Simulation summary

Ru(10-15) slab with adsorbed cyclo[C(CH(CH3)2)CHCHC(CH3)(O)CHCH] / optB88-vdW//rev-vdW-DF2 (remark: the same calculation in rev-vdW-DF2 missed its lab check) / reaction energy to form it from the gases CH4, H2O and H2: 6.33 eV
OSiO* on Mo(321) / r²SCAN+rVV10//rev-vdW-DF2 (remark: the same calculation in rev-vdW-DF2 missed its lab check) / reaction energy to form it from the gases H2O, SiH4 and H2: -4.42 eV
CHCH2CCCHCHC* on Ir(211) / r²SCAN+rVV10//rev-vdW-DF2 (remark: the same calculation in rev-vdW-DF2 missed its lab check) / reaction energy of formation from gaseous CH4 and gaseous H2: 6.71 eV
(N2)_i in a-InZnO (In:Zn = 2:1), at a void-edge site hosting molecular N2 at q = 0, neither N coordinated to a metal, EF = EC, N2 gas reference / HISS (remark: a learned potential made the glass; not checked against measurements; without dispersion; one site in one model) / defect formation energy, q = 0: 0.61 eV